DFT results

formula; symmetry; system; theory; remark; result
Zn3Hg2Se2Te3; R3m; -; Stillinger-Weber (force field); -; lowest optical phonon at the zone centre (negative if imaginary) 28.21 cm⁻¹
(100)-oriented Ni5Pd2Pt2 surface; C2/m; 10.4 Å thin film; r2SCAN meta-GGA; -; "density of states within about 0.2 eV of the Fermi level 1.034 states/eV per atom; spin polarisation near the Fermi level -72.58 %; largest spin moment on one atom 0.984 μB"
Ni6BSn2; Fm-3m; -; r2SCAN meta-GGA; -; calculated band gap 0.0 eV
ZrSHBr; -; V_Zr (q = 0) in a sheet, 48-atom host supercell; DFT-LDA; doubtful; ionization energy 5.1 eV
AlFeGe; P4/nmm; -; HSE06 hybrid DFT; -; density of states within about 0.4 eV of the Fermi level 0.314 states/eV per atom
Rb2MgCl2Br2; I4/mmm; (001) surface, 8.4 Å film; r2SCAN meta-GGA; -; ionization energy 6.4 eV
(10-10)-oriented GaMg2 surface; P-62m; 13.4 Å thin film; HSE06 hybrid DFT; -; calculated band gap 0.0 eV
In5AsP3Sb; P1; -; MACE-MPA-0 (machine-learned potential); -; bulk modulus 58 GPa
(11-20)-oriented Zn2HgBeS4 surface; R3m; 7.5 Å thin film; r2SCAN meta-GGA; -; surface energy 0.3 J/m2
Ag12Ga3Sn; P4/mmm; Si substituting for Ga (site 2 of 2), 1 in 6; HSE06 hybrid DFT; doubtful: the k-mesh, or the interpolation on it, may be too coarse; density of states within about 0.4 eV of the Fermi level 0.297 states/eV per atom
Al5TaTi4; P4/mmm; -; SevenNet-l3i5 (machine-learned potential); -; "shear modulus (Hill average) 34.00 GPa; Young's modulus (Hill average) 93.14 GPa; elastic constant C11 170.0 GPa; elastic constant C12 96.49 GPa; elastic constant C13 97.11 GPa; elastic constant C33 152.4 GPa"
SiGe2N4; P21/m; In_Ge (site 2 of 2), sublattice concentration 1/8; r2SCAN meta-GGA; -; "lattice constant a 8.021 Å; lattice constant b 3.048 Å; lattice constant c 7.954 Å; mean distance from the doped site to its 4 nearest neighbours 2.038 Å; change in volume per atom 3.589 %"
Al3CoRu2; P-3m1; Ag_Ru, sublattice concentration 1/12; DFT (PBEsol); doubtful; substitution energy 0.6 eV
(010)-oriented Ga5NiPdSr surface; Imm2; 14.2 Å thin film; DFT-LDA; -; work function 3.9 eV
orthorhombic IrSrO3; -; -; r²SCAN+SOC; -; density of states within about 0.4 eV of the Fermi level 0.508 states/eV per atom
Al4Fe3; C2/m; C_i (q = 0), 42-atom host supercell, Al-rich regime; MACE-MPA-0 (machine-learned potential); -; formation energy 1.4 eV
Sn2TiS2Te2Se2; C2/m; -; rev-vdW-DF2; -; volume 26 Å³/atom
ReMoS4; Pm; two-dimensional structure, 1 ML; r²SCAN+D3(BJ)-ATM; -; ionization energy 4.9 eV
BaCu2Ga5; Immm; -; PET-OMat-S (machine-learned potential); without LO-TO splitting; highest zone-center phonon frequency 248 cm-1
(11-20)-oriented Zn2BaSb2 surface; P-3m1; 4.5 Å thin film; r2SCAN meta-GGA; -; ionization energy 3.9 eV
Pb2ZnCdCs4; C2/m; Ag_Cd, sublattice concentration 1/4; DD-RSH-CAM; -; "calculated widest gap near the Fermi level 0.262 eV; net spin moment of the cell 1 μB; largest spin moment on one atom 0.110 μB"
ZrGeO4; I41/a; Cu_Ge, sublattice concentration 1/4; r2SCAN meta-GGA; -; "net spin moment of the cell 1 μB; largest spin moment on one atom 0.423 μB"
ordered Ga0.625Al0.375Sb; Cm; Te_Sb (site 2 of 8), sublattice concentration 1/24; mTASK; -; "calculated widest gap near the Fermi level 0.733 eV; calculated gap between filled and empty levels 0.000 eV"
Y3MnAlS7; P63; -; PBEsol+U; not the ground state; largest spin moment on one atom 4.503 μB
In2Ni3Co3; Amm2; V_In (q = 0) (site 1 of 2), 32-atom host supercell, chemical potentials taken from the elemental phases; optPBE-vdW; doubtful: it includes the strain energy of another functional's geometry; formation energy 2.0 eV
Co2CaB2N; I4/mmm; -; r2SCAN meta-GGA; -; net magnetic moment 0.2 μB/atom
Zn2Mg2BaGe2; R-3m; Sb_Ge, sublattice concentration 1/8; optB88-vdW; -; density of states within about 0.4 eV of the Fermi level 0.242 states/eV per atom
MgCd5S2Te4; P1; neutral Mg-on-Cd antisite (site 3 of 5), 24-atom cell; RS-DDH+SOC; -; "calculated widest gap near the Fermi level 1.171 eV; calculated gap between filled and empty levels 1.171 eV"
(010)-oriented Ag2CoSc3 surface; Cmmm; 13.7 Å thin film; DFT (PBEsol); -; surface energy 1.4 J/m2
Ni5Cr; P4/mmm; -; PBEsol+DMFT; -; calculated band gap 0.0 eV
Zn6S5Se; Cm; I_S (site 3 of 5), sublattice concentration 1/15; r2SCAN meta-GGA; -; "lattice constant a 6.741 Å; lattice constant b 3.893 Å; lattice constant c 19.26 Å; mean distance from the doped site to its 4 nearest neighbours 2.796 Å; change in volume per atom 4.137 %"
(010)-oriented SnNi2Y2 surface; Immm; 8.3 Å thin film; HSE12; -; density of states within about 0.2 eV of the Fermi level 0.515 states/eV per atom